Calculated properties

r2SCAN+rVV10 predicts that AgInZrTe4 in P1 has a theoretical density of 6.18 g/cc, an energy relative to the most stable decomposition products of 97 meV/atom and a cohesive energy of 3.66 eV/atom.
r2SCAN+rVV10 predicts that NiBSb2 in P-4m2 has a theoretical density of 7.17 g/cc, an energy relative to the most stable decomposition products of 82 meV/atom and a DOS at the Fermi level of 0.41 per eV per atom.
r2SCAN+rVV10 gives WFeBi2 in P-3m1 a theoretical density of 11.10 g/cc, an energy relative to the most stable decomposition products of 96 meV/atom, a cohesive energy of 4.51 eV/atom and a DOS at the Fermi level of 0.38 per eV per atom.
r2SCAN meta-GGA predicts that ZnGeF4 in I-4 has a theoretical density of 4.07 g/cc and a cohesive energy of 3.86 eV/atom.
r2SCAN+U predicts that Cu3FeGaRh3O9 in P3m1 has a theoretical density of 6.57 g/cc and an energy relative to the most stable decomposition products of 28 meV/atom.
r2SCAN meta-GGA gives CaMnTiN3 in Pmmn a theoretical density of 4.11 g/cc, an energy relative to the most stable decomposition products of 12 meV/atom, a cohesive energy of 5.34 eV/atom and a DOS at the Fermi level of 0.09 per eV per atom.
r2SCAN+rVV10 gives Pt3CuSnGe3 in Pm a theoretical density of 12.06 g/cc, a cohesive energy of 5.10 eV/atom and a DOS at the Fermi level of 0.292 per eV per atom.
r2SCAN meta-GGA gives NbOF in P-1 a theoretical density of 4.71 g/cc, an energy relative to the most stable decomposition products of 87 meV/atom, a cohesive energy of 6.15 eV/atom and a DOS at the Fermi level of 0.20 per eV per atom.
r2SCAN meta-GGA predicts that CuGa2Si2N5 in Cmc21 has a theoretical density of 5.25 g/cc, an energy relative to the most stable decomposition products of 87 meV/atom and a cohesive energy of 5.06 eV/atom.
r2SCAN+rVV10 gives HgMn3Te4 in P-4m2 a theoretical density of 5.73 g/cc, an energy relative to the most stable decomposition products of 24 meV/atom and a cohesive energy of 3.08 eV/atom.
r2SCAN meta-GGA predicts that In8C in P-3m1 has a theoretical density of 6.56 g/cc, a cohesive energy of 2.95 eV/atom and a DOS at the Fermi level of 0.39 per eV per atom.
r2SCAN meta-GGA gives Ba2Ca3O5 in C2/m a theoretical density of 4.79 g/cc, an energy relative to the most stable decomposition products of 43 meV/atom and a cohesive energy of 5.45 eV/atom.
r2SCAN+rVV10 gives Au2CmBr5 in I41/amd a theoretical density of 5.70 g/cc, an energy relative to the most stable decomposition products of 282 meV/atom, a cohesive energy of 3.20 eV/atom and a DOS at the Fermi level of 0.08 per eV per atom.
r2SCAN meta-GGA gives BaIrTe3 in P21/c a theoretical density of 7.06 g/cc, an energy relative to the most stable decomposition products of 65 meV/atom, a cohesive energy of 4.19 eV/atom and a DOS at the Fermi level of 0.29 per eV per atom.
r2SCAN meta-GGA predicts that Ga3WN5 in P21 has a theoretical density of 6.59 g/cc, an energy relative to the most stable decomposition products of 106 meV/atom and a cohesive energy of 4.98 eV/atom.
r2SCAN meta-GGA gives BeBP3 in I41md a theoretical density of 2.69 g/cc, an energy relative to the most stable decomposition products of 136 meV/atom and a cohesive energy of 4.33 eV/atom.
r2SCAN meta-GGA predicts that ScIn4N5 in Pnnm has a theoretical density of 6.17 g/cc, an energy relative to the most stable decomposition products of 73 meV/atom and a cohesive energy of 4.20 eV/atom.
r2SCAN meta-GGA predicts that ZrB4 in P4/mbm has a theoretical density of 4.77 g/cc, an energy relative to the most stable decomposition products of 224 meV/atom, a cohesive energy of 6.50 eV/atom and a DOS at the Fermi level of 0.20 per eV per atom.
r2SCAN meta-GGA predicts that La5Al12 in Pmmm has a theoretical density of 4.11 g/cc, an energy relative to the most stable decomposition products of 17 meV/atom, a cohesive energy of 4.19 eV/atom and a DOS at the Fermi level of 0.41 per eV per atom.
r2SCAN meta-GGA gives TiTaMoAu in P4/nmm a theoretical density of 12.94 g/cc, a cohesive energy of 5.67 eV/atom and a DOS at the Fermi level of 0.864 per eV per atom.
In the lab, RhSb (Pnma) shows a density of 10.27 g/cm³ (X-ray). r2SCAN meta-GGA gives MnP-type RhSb a theoretical density of 10.01 g/cc, an energy relative to the most stable decomposition products of -54 meV/atom, a cohesive energy of 4.52 eV/atom and a DOS at the Fermi level of 0.37 per eV per atom.
Experiment gives NiFe2O4 (trevorite, Fd-3m) a density of 5.37 g/cm³ (X-ray). r2SCAN+U predicts that NFO (NiFe2O4) in C2/m has a theoretical density of 5.38 g/cc and an energy relative to the most stable decomposition products of 33 meV/atom.
r2SCAN+rVV10 gives NiCu2GeP4 in Cm a theoretical density of 4.98 g/cc, an energy relative to the most stable decomposition products of 185 meV/atom, a cohesive energy of 3.99 eV/atom and a DOS at the Fermi level of 0.31 per eV per atom.
r2SCAN+rVV10 predicts that Ni2ZnAs2 in I4/mmm has a theoretical density of 7.55 g/cc, an energy relative to the most stable decomposition products of 145 meV/atom, a cohesive energy of 3.66 eV/atom and a DOS at the Fermi level of 0.39 per eV per atom.
r2SCAN meta-GGA gives Li2Si2O5·10H2O in C2 a theoretical density of 1.83 g/cc, an energy relative to the most stable decomposition products of 32 meV/atom and a cohesive energy of 4.04 eV/atom.
Measurements on GaSe (hexagonal) find a density of 5.03 g/cm³ (300 K). vdW-DF-cx gives gallium(II) selenide (GaSe) in Pmn21 a theoretical density of 5.09 g/cc and an energy relative to the most stable decomposition products of 56 meV/atom.
r2SCAN meta-GGA predicts that BaRh2Ge2As4 in P21/c (no spin) has a theoretical density of 6.70 g/cc, a cohesive energy of 4.09 eV/atom and a DOS at the Fermi level of 0.363 per eV per atom.
In the lab, Sb2Te3 (rhombohedral, R-3m) shows a density of 6.5 g/cm³. vdW-DF3-opt2 gives antimony tritelluride (Sb2Te3) in P-3m1 a theoretical density of 6.26 g/cc and an energy relative to the most stable decomposition products of 11 meV/atom.
r2SCAN meta-GGA predicts that Mn4AlSnGe in Cm has a theoretical density of 6.52 g/cc, an energy relative to the most stable decomposition products of 81 meV/atom, a cohesive energy of 3.48 eV/atom and a DOS at the Fermi level of 0.50 per eV per atom.
r2SCAN+U predicts that SrFe2O4 in P21 has a theoretical density of 4.20 g/cc and an energy relative to the most stable decomposition products of 8 meV/atom.
r2SCAN+rVV10 gives Ti4Te5 in P1 a theoretical density of 6.24 g/cc, an energy relative to the most stable decomposition products of 131 meV/atom and a cohesive energy of 4.31 eV/atom.
r2SCAN meta-GGA predicts that Mg2MnAl3 in Pmna has a theoretical density of 2.96 g/cc, a cohesive energy of 3.02 eV/atom and a DOS at the Fermi level of 0.465 per eV per atom.